Computed values

According to r2SCAN+rVV10, YScSbSe in #160 has an Y-projected spin moment magnitude from a calculation with spin-orbit coupling of 0.18 Bohr magnetons and a total spin moment M<sub>spin</sub> with spin–orbit coupling (SOC) of 0.66 μB per formula unit.

According to r2SCAN+U, CsPbPuI6 in P312 has an energy above the convex hull of 14 meV per atom and a crystal density of 4.53 g/cm³.

At the r2SCAN level, Ca<sub>2</sub>Ni<sub>4</sub>InSb<sub>3</sub> in #115 shows a Drude plasma frequency of 4.59 eV, a root mean square (RMS) electron velocity on the Fermi surface of 5.42 ×10⁵ m/s, a product of resistivity and mean free path of 13.1 ×10⁻¹⁶ Ω m², a minimum plasma frequency of 4.30 eV, a plasma frequency along the direction where it is highest of 4.72 eV and an electrical resistivity times electron mean free path (ρ·λ) for transport along the best axis of 11.9 ×10⁻¹⁶ Ω m².

According to r2SCAN, Ba<sub>2</sub>Ca<sub>2</sub>Au<sub>3</sub> in #12 has a ρλ product along the least favorable axis of 45.8 ×10⁻¹⁶ Ω m².

At the r2SCAN level, V<sub>5</sub>MoAl<sub>2</sub> in #139 shows a modulus of rigidity of 99.9 GPa, a Young's modulus E of 246 GPa, a transverse contraction ratio of 0.23, a crystal density of 5.88 g/cm³, a B of 153 GPa and a universal elastic anisotropy (A<sub>U</sub>) of 0.15.

At the r2SCAN+rVV10 level, Ba<sub>2</sub>TeBr<sub>2</sub>F in #72 shows a saturation magnetisation μ_0M_s of 0.006 T and a P(E<sub>F</sub>) of -52 %.

At the r2SCAN+rVV10 level, Y<sub>6</sub>RuBr<sub>10</sub> in #2 shows a formation enthalpy of -1.79 eV per atom.

According to r2SCAN+rVV10, Ca3Au2Sb2 in C2/m has an average interband ε₂ between 800 and 2500 nm of 8.8.

At the r2SCAN+U+rVV10 level, YCrBr6 in C2 shows a Curie temperature of 3.0 K, a mean-field transition temperature T<sub>MF</sub> of 5.0 K and an asymptotic Curie temperature of 5.0 K.

At the r2SCAN level, Ca3Pd2Au7 in R-3m shows a Ca-3d N(E<sub>F</sub>) per eV per Ca atom of 0.27, a Pd-4d N(E<sub>F</sub>) per eV per Pd atom of 0.21 and an Au-5d N(E<sub>F</sub>) per eV per Au atom of 0.089.

According to r2SCAN shifted to the HSE06 gap, Sb<sub>2</sub>O(SO<sub>4</sub>)(TeO<sub>3</sub>) in #2 has a refractive index in the long-wavelength limit of 1.95, a high-frequency dielectric constant ε<sub>∞</sub> of 3.81, a RI at 589 nm of 2.00, a Δn(λ → ∞) of 0.057, a birefringence (λ = 589 nm) of 0.066 and an Abbe value of 27.

According to r2SCAN, CaLa3Ir8 in R3m has an atomic volume of 18.8 Å³ per atom.

According to r2SCAN, La<sub>2</sub>AuSi<sub>2</sub> in #12 has a smallest silicon–silicon separation d<sub>min</sub> of 2.36 Å, a d<sub>NN</sub>(Au–Si) of 2.51 Å, a d<sub>NN</sub>(La–Si) of 3.13 Å and a d<sub>NN</sub>(La–Au) of 3.21 Å.

According to r2SCAN+U, K<sub>2</sub>Mn(SO<sub>4</sub>)F<sub>3</sub> in #60 has a dE_g/dP of -6.1 meV/GPa, a calculated bandgap volume deformation potential α<sub>V</sub> of 0.21 eV, a calculated derivative of the smallest direct gap with respect to ln V of 0.18 eV, a d ln μ/d ln V of the magnetic moment μ of 0.07 and a B of 34.5 GPa.

According to r2SCAN, PaPtMnO₆ in #15 has a conduction-band density-of-states effective mass of 2.3 m0, a N<sub>C</sub> (300 K) of 8.6e+19 cm⁻³, an energy separation to the next conduction band of the same spin of 0.00 eV, a valence-band hole effective mass of 1.6 m0, a valence-band density-of-states effective mass of 1.7 m0 and an effective density of states in the valence band at room temperature of 5.6e+19 cm⁻³.

At the r2SCAN+rVV10 level, C<sub>18</sub>H<sub>13</sub>FO<sub>2</sub> in #4 shows an electron effective mass of 18.00 m0.

According to r2SCAN+U, perovskite NdMnO<sub>3</sub> has an EFG V<sub>zz</sub> (Mn) of -0.73 ×10²¹ V/m², a (V<sub>xx</sub> − V<sub>yy</sub>)/V<sub>zz</sub> at the Mn site of 0.14, a size of the Mn NMR quadrupolar coupling C<sub>Q</sub> of 5.82 MHz and a highest Mn NQR frequency of 1.74 MHz.

According to HSE06, Sr<sub>2</sub>CaWN<sub>4</sub> in #31 has a calculated minimum vertical gap between the valence and conduction bands of 3.28 eV, a calculated energy gap including spin-orbit interaction of 3.12 eV and a calculated SOC-corrected minimum direct gap of 3.28 eV.

At the r2SCAN+U level, Ba<sub>5</sub>V<sub>5</sub>O<sub>14</sub> in #5 shows an atomic volume of 14.5 Å³ per atom.

According to r2SCAN, Y<sub>2</sub>RhIr in #225 has a real dielectric function ε<sub>1</sub>(633 nm) of -8.1 and an absorptive part ε<sub>2</sub> of the complex permittivity for 633 nm light of 10.

According to r2SCAN, Ti(SeO<sub>3</sub>)<sub>2</sub> in #14 has a conduction-band density-of-states effective mass of 4.1 m0, a N<sub>C</sub> (300 K) of 2.1e+20 cm⁻³, an energy distance from the lowest conduction band to the next of 0.00 eV, a valence-band hole effective mass of 4.0 m0, a valence-band density-of-states effective mass of 7.1 m0 and an effective density of states in the valence band at room temperature of 4.7e+20 cm⁻³.

At the r2SCAN+rVV10 level, KLaI<sub>4</sub> in #10 shows a d<sub>NN</sub>(La–I) of 3.11 Å and a d<sub>NN</sub>(K–I) of 3.42 Å.

At the r2SCAN level, YIn in #62 shows an occupation n_4d per Y atom of 2.1, an Y 4d-band center vs. E<sub>F</sub> (occupied states) of -1.72 eV, an occupation n_5s per In atom of 1.1, an In 5s-band center vs. E<sub>F</sub> (occupied states) of -5.76 eV, an occupation n_5p per In atom of 2.2 and an In 5p-band center vs. E<sub>F</sub> (occupied states) of -2.14 eV.

According to r2SCAN, YScNi2B2C2 in P4mm has a 11 component of the elastic stiffness tensor in Voigt notation of 306 GPa, a 12 component of the elastic stiffness tensor in Voigt notation of 106 GPa, a 13 component of the elastic stiffness tensor in Voigt notation of 113 GPa, a 33 component of the elastic stiffness tensor in Voigt notation of 307 GPa, a 44 component of the elastic stiffness tensor in Voigt notation of 68.0 GPa and a 66 component of the elastic stiffness tensor in Voigt notation of 143 GPa.